First-principles data

At the harmonic transition-state theory on r2SCAN+rVV10//rev-vdW-DF2 level, the reaction CH3OH* → CH3O* + H* on Ir(111) precovered with 1.9 (EtCp) per nm² (1.61 nm² cell) (remark: the same calculation in rev-vdW-DF2 missed its lab check on clean surfaces' barriers; any barrier to entering the layer is left out) shows a log10 of the reaction probability per collision from the gas (300 °C, if the layer doesn't block it) of -2.2.
According to harmonic transition-state theory on optB88-vdW//rev-vdW-DF2, the elementary step (CH3)3CNH2* → CH3C(CH2)(CH3)NH2* + H* on EtCp-covered Rh(111) (1.9 EtCp nm⁻²) (1.57 nm² of surface per periodic cell) (remark: the same calculation in rev-vdW-DF2 missed its lab check on clean surfaces' barriers; any barrier to entering the layer is left out; may be too fast, as any rise to the separated fragments isn't counted) has a log10 of the reaction probability per collision from the gas (300 °C, if the layer doesn't block it) of -1.5.
At the harmonic transition-state theory on rev-vdW-DF2 level, the surface step chd* → cyclo[CH2CHCHCHCHCH]* + H* on the Ru(0001) surface carrying 5.9 preadsorbed CH3 per nm² (1.02 nm² cell, chd: 1,3-cyclohexadiene) (remark: this method missed its lab check on clean surfaces' barriers; any barrier to entering the layer is left out; may be too fast, as any rise to the separated fragments isn't counted) shows a log10 of the reaction probability per collision from the gas (300 °C, if the layer doesn't block it) of 0.0.
At the harmonic transition-state theory on r2SCAN+rVV10//rev-vdW-DF2 level, *MoO2Br2 → *MoO2Br + *Br on Mo(110) predosed with boron to 23.2 atoms nm⁻² (1.12 nm² of surface per periodic cell) (remark: the same calculation in rev-vdW-DF2 missed its lab check on clean surfaces' barriers; the saddle has no imaginary mode on a rigid slab; may be too fast, as any rise to the separated fragments isn't counted) shows a log10 of the reaction probability per collision from the gas (300 °C) of 0.0.